First-principles data

Calculations on HfZrS2Te2 (P-3m1) with optB88-vdW yield a volume of 26.5 Å³/atom.